DFT results

Al3Pd2 (space group P-3m1), D513 structure, in tension along [0001], other stresses relaxed
functional: RPBE
remark: not checked against measurements
engineering tensile strain at the peak stress: 16.1 %